First-principles data

[r2SCAN on HSE06 geometries] wurtzite ZnO (space group P63mc), Cu on Zn's site, charge 0, spin 1/2, about Cs symmetry, nucleus: Zn with 4 O at 1.97 to 1.98 Å, 3.22 Å from the atom with the most spin, mean of 2 alike (remark: its structure isn't quite that of the measured centre; the isotropic part lacks core polarization): ⁶⁷Zn isotropic hyperfine interaction A_iso = -0.11 MHz, axial hyperfine parameter b(⁶⁷Zn) (where A∥ = a + 2b) = 0.65 MHz
[PBEsol on HSE06 geometries] InGaZnO4 (space group P2/m), Sn on Ga's site next to interstitial F, Ga and Zn ordered in rows, charge +1, spin 1/2, about Cs symmetry, nucleus: Zn with 4 O at 1.96 to 1.99 Å, 3.53 Å from the atom with the most spin, mean of 2 alike (remark: the isotropic part lacks core polarization): ⁶⁷Zn isotropic hyperfine interaction A_iso = -8.98 MHz, axial hyperfine parameter b(⁶⁷Zn) (where A∥ = a + 2b) = -1.76 MHz
[r2SCAN on HSE06 geometries] sinoite (disilicon dinitride oxide), Zn_Si center, charge +1, spin 3/2, about C1 symmetry, nucleus: Zn with 1 O at 1.81 Å and 3 N at 1.92 to 1.97 Å, part of the defect, 1.97 Å from the atom with the most spin (remark: not fully relaxed; the isotropic part lacks core polarization): ⁶⁷Zn isotropic hyperfine interaction A_iso = -20.0 MHz, axial hyperfine parameter b(⁶⁷Zn) (where A∥ = a + 2b) = 2.40 MHz